Simulation summary

Q: What does PET-MAD-S 1.6 (machine-learned potential) give for MgCdHg3S5 (#160) (-3% biaxial strain in the (10-10) plane)?
A: The lowest optical phonon at the zone centre (negative if imaginary) is 14.68 cm⁻¹.

Q: What does rVV10 give for Tl3Ga3SeS2Te3 (#1)?
A: The lowest optical phonon at the zone centre (negative if imaginary) is 25.81 cm⁻¹.